the encounter complex in the gas-phase silyl-transfer reaction between MoBr4 and SiH2Cl2 yielding Mo(SiHCl2)Br3 and HBr (2S+1 = 3) was studied in ωB97X-D3(BJ), where its distance between the H and Br atoms that become bonded in the reaction equals 3.20 Å and its H-Br MBO (bond formed on reaction) equals 0.00. The (Ta(Hf)–Ba(Hf)) defect complex in monoclinic hafnia (space group P21/c) (spin-polarized, total moment 1 μB at charge state 0 and 0 μB at charge state -1, not the lowest-energy structure but a metastable one at charge state -1) was studied in hybrid DFT (HSE06) (remark: one charge is never the lowest (negative U); such values missed their lab check), where its luminescence band width at 0 K for capture of an electron by the defect with charge 0 equals 0.56 eV. Within optB88-vdW//rev-vdW-DF2, CH3CH2OH adsorbed on the Ru(0001) surface precovered with 2.9 × 10^14 PF3/cm² (A = 1.02 nm²) (remark: the same calculation in rev-vdW-DF2 missed its lab check on clean surfaces) is found to have a ΔE_ads (negative for stable adsorption) of -1.12 eV and an E_ads − E_ads(clean surface), positive if weaker of -0.24 eV. Within PBEsol on HSE06 geometries, the (Ga(Hf)–Al(Zr)) defect complex in ordered Hf0.5Zr0.5O2 (space group Pc) (polar orthorhombic phase, Hf and Zr in alternate (001) planes, charge -1, spin 1/2, about C1 symmetry, nucleus: Ga with 5 O at 1.92 to 2.12 Å, part of the defect, 2.31 Å from the atom with the most spin) (remark: this charge is never the stable one; the isotropic part lacks core polarization) is found to have an isotropic hyperfine parameter a(⁶⁹Ga) of -25.7 MHz and a dipolar hyperfine coupling T(⁶⁹Ga) (A∥ = A_iso + 2T) of -0.16 MHz. Within ωB97M-V//ωB97X-D3(BJ), gaseous Mn(CO)(PF3) (name: carbonyl(trifluorophosphine)manganese) (remark: not checked against measurements; spin-contaminated) is found to have an adiabatic EA of 1.23 eV. [Ti(C2O4)2(OH)(H2O)]- (solvent: water) (distorted octahedral, singlet, ligand bound by 4 carboxyl O; ligand, in any protonation state: oxalate) was studied in ωB97M-V/SMD//B3LYP-D4 with no outer waters, where its smallest Wiberg bond index for carboxy O atoms bound to Ti equals 0.49, its maximum Ti–O(carboxyl) Wiberg bond index (WBI) equals 0.62, its WBI(Ti–OH) equals 1.13 and its Wiberg bond index (WBI) of the Ti–water bond equals 0.36. A Zn atom (bonded to 4 O at 1.97 to 2.03 Å) in In-Ga-Zn oxide (amorphous, 2:1:3 metal atomic ratio) (sample 4, generated by quenching, no defect introduced) was studied in HSE06 on r²SCAN geometries (remark: such values missed their lab check; a learned potential made the glass), where its QCC C_Q for Zn-67 equals -4.2 MHz. Within r²SCAN-D4//rev-vdW-DF2, solid Mn(C11H12N)(CO)3 (molecular crystal, space group P-1, 2 formula units per primitive cell) (remark: the same calculation in rev-vdW-DF2 missed its lab check on differences between like compounds; melting and decomposition are ignored; this method overstates metal-organics' vapor pressures, on average over tenfold) is found to have a base-10 logarithm of the vapor pressure in Pa at 25 °C of -1.4, a base-10 logarithm of the vapor pressure in Pa at 75 °C of 1.2, a base-10 logarithm of the vapor pressure in Pa at 125 °C of 3.1, a base-10 logarithm of the vapor pressure in Pa at 175 °C of 4.6 and a temperature at which the vapour pressure of the solid reaches 1 Torr of 370 K. Within hybrid DFT (HSE06), Cd(Ge) in hexagonal germania (remark: not converged with the cell's size; the host's gap may be too narrow) is found to have a triple donor level (2+/3+) above Ev of 1.26 eV and a triple donor level (2+/3+) below Ec of 4.32 eV. the reaction Ir(CH2CHCHCH2)(Cp)* → Ir(CH2CHCHCH2)* + (Cp)* on Ir(211) was studied in rev-vdW-DF2 (remark: DFT didn't follow the whole path), where its magnitude of the TS imaginary frequency with the slab atoms held fixed equals 104 cm⁻¹ and its ZPE correction to the forward barrier equals -0.02 eV. A Zn atom (bonded to 4 O at 1.97 to 2.04 Å) in amorphous Ga-Zn-O with Ga:Zn = 5:1 (sample 6, generated by quenching, no defect introduced) was studied in HSE06 on r²SCAN geometries (remark: such values missed their lab check; a learned potential made the glass), where its QCC C_Q for Zn-67 equals 16.2 MHz. An added N atom (bonded to 1 Al at 1.84 Å and 3 W at 2.04 to 2.13 Å; 1.2 Å outside the electrode's outer plane) at N on O's site (1.2 Å outside the electrode's outer plane) in a stack of W(110)/amorphous Al2O3/W(110) with an excess of 6.2 O atoms nm⁻² was studied in r²SCAN ΔSCF (remark: atoms' shifts narrowly missed their lab check; one small model of the interface; the stack has a lower, rebuilt form; the oxide's binding energies are probably too high), where its N 1s core-electron binding energy (CEBE) from the Fermi level, with one-line calibration to experiment equals 396.73 eV. Within DFT (r2SCAN), an In atom (bonded to 5 O; 2.89 Å from the defect) at an O vacancy (charge +2; the missing O was bonded to 2 In, 1 Ga and 1 Zn; nearest metals In at 2.3 Å, Zn at 2.3 Å, In at 2.9 Å, Ga at 2.9 Å and Ga at 3.4 Å) in In-Ga-Zn oxide (amorphous, 2:3:1 metal atomic ratio) (remark: not checked against measurements; a learned potential made the glass; without the cell's charged background, about 0.2 eV higher per unit of positive charge; with the core hole its sign may differ) is found to have an initial-state In 1s core-level binding energy shift relative to the In average in the defect-free film of 0.29 eV and an initial-state chemical shift of the In 1s XPS binding energy from the same atom's defect-free value of 0.06 eV. Within r²SCAN+rVV10, a surface C atom (bonded to 3 C, and to O of the adsorbate; 0.1 Å above the adsorbate-free surface's top heavy atom) beside reacted MeOH (split into CH3O (on C) and H (on C)) on bare diamond(100), with symmetric dimers (2×1) (coverage 0.99 per nm²) (remark: other products may be lower) is found to have a shortest C-C bond distance of 1.53 Å, a largest bond length d(C–C) of 1.63 Å and a carbon–oxygen bond distance to the adsorbate of 1.39 Å. Mo(i) in gallium(III) arsenide (M_tot = 2 μ_B at q = +2, M_tot = 1 μ_B at q = +1) was studied in HISS (remark: such values missed their lab check), where its vertical PL energy, conduction band electron captured by the defect at q = +2 equals 1.00 eV, its vertical photoionisation energy for electron release from charge state +1 equals 1.34 eV, its Eem^vert (h⁺ capture, initial q = +1) equals 0.37 eV and its E_opt (vertical), hole photoionization to the valence band from charge +2 equals 0.72 eV. Er(Si) in 4H-silicon carbide (4H, site Si_k, q = +1, 2S = 2, n_def = 1 × 10²⁰ cm⁻³, no phonon-carrier scattering, directional avg.) was studied in r²SCAN + T-matrix and Boltzmann transport (remark: this method missed its lab check on dopants that give free carriers; the defect's scattering is probably a little low; leaves out scattering by the defect's spin or reorientation; rough, as its electronic state depends on the k-points; sensitive to a small gap between the defect's levels), where its kL (T = 300 K, boundary scattering length 20 nm) equals 24.0 W/m·K, its kL (T = 300 K, boundary scattering length 100 nm) equals 49.4 W/m·K and its kL (T = 300 K, boundary scattering length 1000 nm) equals 75.9 W/m·K. Within HSE06 + transition-state theory with r²SCAN prefactors, amorphous indium tin zinc oxide (In:Sn:Zn = 3:1:2 in atomic ratio) with interstitial hydrogen (145-atom model no. 3) (remark: a learned potential made the glass; the activation energy is too high, to judge by measurements on In-Ga-Zn oxides) is found to have an Ea from an Arrhenius fit of the defect diffusivity over 100–400 °C, charge state +1 of 1.11 eV and a common logarithm of the pre-exponential diffusion constant D₀ in cm² s⁻¹, charge state +1, 100 to 400 °C of -1.3. Within transition-state theory on r²SCAN+rVV10, the reaction Si-N + HCl → Si-Cl + H-N of one molecule with one Si-N bond in amorphous Si4O5N2 (at one 1.84 Å bond picked for a low product, with the attacked Si bonded to 3 O and 1 N, and the leaving N to 3 Si at angles of 110° and 142° to the bond) (remark: not checked against measurements; a learned potential made the glass; no tunnelling or back reaction) is found to have a log10 of the pre-exponential factor in s⁻¹ at 25 °C, including the zero-point contribution of 13.4, a log10 of the rate constant in s⁻¹ from the pre-reaction complex at 400 °C of 12.6, a base-10 logarithm of the per-bond reaction rate in s⁻¹ under equilibrium with the gas phase (p = 1 bar, T = 400 °C) of -7.7, a log10 of the pre-exponential factor in s⁻¹ at 400 °C, including the zero-point contribution of 13.3, a log10 of the rate constant in s⁻¹ from the pre-reaction complex at 900 °C of 12.9 and a base-10 logarithm of the per-bond reaction rate in s⁻¹ under equilibrium with the gas phase (p = 1 bar, T = 900 °C) of -2.0. O trapped at a vacancy of Mo in Mo2C (space group Pbcn) (O next to 5 Mo and 2 C) was studied in DFT (r2SCAN), where its O Bader charge equals -1.18 e and its Bader atomic volume of oxygen equals 9.0 Å^3. Within hybrid DFT (HSE06), the (V(Y)–Al(Y)) defect complex in cubic yttria (space group Ia-3) (lowest-energy structure taken separately for each charge) (remark: an unsure charge correction; not checked against measurements) is found to have a V_rel (q = -3, EF = VBM) of 5.3 Å^3 and an Ω_rel for q = -3 with EF at the conduction-band minimum of -8.6 Å^3. Within DFT (PBEsol), a 3-atom In cluster on bare RuO2(110) (unreacted with the surface) (remark: the same calculation in r2SCAN+rVV10 missed its lab check; the slab's magnetism may be an artefact) is found to have an energy change on going from the flat-lying to the heaped or upright form of 0.88 eV. Within HSE06 on r²SCAN geometries, a Zn atom (bonded to 4 O; 3.71 Å from the defect) at interstitial H (charge +1; as a hydroxyl; nearest metals Zn at 2.2 Å, Zn at 2.4 Å, Zn at 2.5 Å, Zn at 2.6 Å and Zn at 3.0 Å) in amorphous In-Zn-O with In:Zn = 1:5 (remark: such values missed their lab check; a learned potential made the glass; includes a lasting rearrangement of the glass) is found to have a QCC C_Q for Zn-67 of 8.3 MHz. An O atom (bonded to 2 In and 1 Ga; 3.74 Å from the defect) at an O vacancy holding one H (charge -1; as H on metal; the missing O was bonded to 2 In and 1 Ga; nearest metals Ga at 1.5 Å, In at 1.8 Å, In at 2.3 Å, Ga at 3.0 Å and Ga at 3.3 Å) in amorphous In-Ga-O with In:Ga = 1:1 was studied in LAK on r²SCAN geometries (remark: such values missed their lab check; a learned potential made the glass; it may ionize in a larger cell; metals trap two of the electrons, and in HSE06 such forms are almost never as stable as charge +1), where its ¹⁷O quadrupolar coupling constant C_Q equals 5.42 MHz. The band of the umbrella of GeH3 bonded to Si (one mode per cell) at the reacting site after the step GeH4(g) → GeH3* + H* (at the two atoms of one dimer (bare Si and bare Sn)) on clean (2 × 1) Si(001) surface (simulation cell of 2.4 nm²) was studied in r²SCAN+rVV10 (remark: the product may have lower forms), where its ν̃_harm equals 762 cm⁻¹ and its harmonic frequency with H replaced by D equals 547 cm⁻¹. Zn(i) in stibnite antimony sulfide was studied in r²SCAN+rVV10 with HSE06 band edges (remark: a lower state may be missing), where its transition level (0/2+) above Ev equals 1.12 eV and its transition level (0/2+) below Ec equals 0.71 eV. Within HSE06-D3(BJ)//r²SCAN+rVV10 with a CCSD(T) cluster correction, the reaction O-Sn(NMe2)2(OH)* + H2O → O-Sn(NMe2)(OH)2* + HNMe2 (co-reactant's ligand exchange; following O-H* + Sn(NMe2)4 → O-Sn(NMe2)3* + HNMe2 and then O-Sn(NMe2)3* + H2O → O-Sn(NMe2)2(OH)* + HNMe2; the grafted Sn is bonded to one O of the surface) on α-cristobalite SiO2(101) with a single-silanol surface concentration of 4.9 × 10¹⁴ cm⁻² (simulation cell of area 1.63 nm²) (remark: r2SCAN+rVV10 missed its lab check on barriers) is found to have a reaction barrier with respect to the adsorbed initial state of 0.45 eV, a ΔE‡ relative to separated reactants of -0.29 eV, an Ea,rev (from adsorbed products) of 1.06 eV and an overall activation energy (maximum energy increase from any state to any later state, including desorption) of 1.21 eV. Within HSE06 on r²SCAN geometries, the metal with the most spin at an O vacancy holding one H (charge 0; with one electron trapped on metals) in amorphous In-Ga-Zn oxide (In:Ga:Zn = 2:1:1) (remark: not checked against measurements; a learned potential made the glass; this method's Ga and In couplings were 30 to 70% too small in two measured radicals; the isotropic part lacks core polarization; such forms are almost never the stable ones; most sites may ionize in a larger cell) is found to have an isotropic ¹¹⁵In hyperfine coupling, mean over 7 sites where that is In of 3699 MHz, a lowest ¹¹⁵In Fermi contact hyperfine coupling over 7 sites where the metal in question is In of 1705 MHz, a ¹¹⁵In contact hyperfine constant (max over sites where that atom is In, N = 7) of 7746 MHz and a scatter (1σ) of the isotropic ¹¹⁵In hyperfine coupling over 7 sites where that is In of 2219 MHz. gaseous FeOCl (name: chlorooxoiron) was studied in G0W0@ωB97X-D3(BJ)//ωB97X-D3(BJ) (remark: not checked against measurements; a ground state's spin is unsure), where its binding energy of occupied level 1, counted from the highest, with levels of like energy grouped equals 11.3 eV, its binding energy of occupied level 2, counted from the highest, with levels of like energy grouped equals 11.4 eV, its binding energy of occupied level 3, counted from the highest, with levels of like energy grouped equals 11.7 eV, its binding energy of occupied level 4, counted from the highest, with levels of like energy grouped equals 12.0 eV, its binding energy of occupied level 5, counted from the highest, with levels of like energy grouped equals 12.4 eV and its binding energy of occupied level 6, counted from the highest, with levels of like energy grouped equals 12.4 eV. gaseous SnCl2(C2H4) (name: dichloro(ethylene)tin) was studied in binary-encounter-Bethe (BEB) theory on G0W0 levels//ωB97X-D3(BJ) (remark: not checked against measurements), where its total EI cross section (10 eV) equals 0.0860 Å², its total EI cross section (12 eV) equals 0.862 Å², its total EI cross section (15 eV) equals 3.40 Å², its total EI cross section (20 eV) equals 7.54 Å², its total EI cross section (30 eV) equals 12.9 Å² and its total EI cross section (50 eV) equals 16.6 Å². The (Ti(Hf)–Si(Hf)) defect complex in hafnium orthosilicate (space group I41/amd) (charge -1, spin 1/2, about Cs symmetry, nucleus: Hf with 8 O at 2.13 to 2.33 Å, 3.47 Å from the atom with the most spin) was studied in DD-PBE0 on HSE06 geometries (remark: hardly checked against measurements for such a metal; the isotropic part lacks core polarization), where its isotropic component of the ¹⁷⁷Hf hyperfine tensor equals 11.8 MHz and its axial part (A∥ − A_iso)/2 of the ¹⁷⁷Hf hyperfine tensor equals 0.48 MHz. Within RPBE, an ordered alloy with boron at a site fraction x = 1/8 on the gallium sublattice of gallium(III) nitride (space group P63mc) (hexagonal wurtzite, P3m1-symmetric Ga7BN8 cell with no net charge, stretched along [0001], free of lateral and shear stress) (remark: not checked against measurements; earlier instabilities weren't tested) is found to have an ideal tensile strength change (σ_alloy − σ_host)/σ_host of -18.2 %. Within r²SCAN+rVV10, the reaction O-H* + BMe3 → O-BMe2* + CH4 (first ligand exchange) on α-Al2O3(0001) hydroxylated to 15.3 bridging OH/nm² (simulation cell of area 1.37 nm²) (remark: not checked against measurements) is found to have a reactant adsorption energy (negative if bound) of -0.54 eV, a reaction energy from separated reactants to separated products of -1.28 eV, an energy of the adsorbed products relative to the separated reactants, prior to desorption of -1.48 eV and a desorption energy E_des of the gaseous product of 0.20 eV.